## In5PAs3Sb (space group R3m)
DFT (r2SCAN) results
mass per unit volume: 5.405 g cm⁻³
⟨dNN⟩: 2.638 angstrom
cell parameter a: 4.354 angstrom
c lattice constant: 53.42 angstrom
mean bond length between the In site and its 4 nearest neighbours: 2.670 angstrom

## TiNb2Ni2Ru (space group I4/mmm)
PET-OMat-S (machine-learned potential) results
Hill-averaged shear modulus GH: 57.02 GPa
Young's modulus E in the Hill approximation: 155.2 GPa
max. Γ phonon freq. (computed cell): 319.5 cm^-1
ν (Hill average): 0.361
speed of sound (longitudinal, polycrystalline): 5.530 km s⁻¹
transverse acoustic velocity vT in polycrystalline form: 2.581 km s⁻¹

## SnCSi (space group Imm2)
AM05 results
calculated energy band gap: 0.0 eV

## ordered Sn0.75Ge0.25O2 (space group Immm)
DFT (r2SCAN) results
ΔEf: -1.8 eV per atom

## D022 MoNi3 (space group I4/mmm)
hybrid DFT (HSE06) results
single-crystal elastic constant C13: 196.7 GPa
single-crystal elastic constant C33: 362.3 GPa
single-crystal elastic constant C44: 142.8 GPa
ν (Hill average): 0.326
speed of sound (longitudinal, polycrystalline): 6.308 km s⁻¹
transverse acoustic velocity vT in polycrystalline form: 3.206 km s⁻¹

## Mg2YAg (space group F-43m)
DFT-PBEsol results
single-crystal elastic constant C44: 39.45 GPa
ν (Hill average): 0.304
speed of sound (longitudinal, polycrystalline): 4.377 km s⁻¹
transverse acoustic velocity vT in polycrystalline form: 2.323 km s⁻¹
Debye characteristic temperature from elastic data: 277.6 K

## Sn5GeSi3C (space group Cm), -1.5% biaxial strain in the (001) plane
DFT (r2SCAN) results
remark: without LO-TO splitting
highest Γ-point phonon frequency: 554 cm^-1

## BaMnO2 (space group Cmcm)
hybrid DFT (HSE06) results
mean atomic volume: 17 Å^3/atom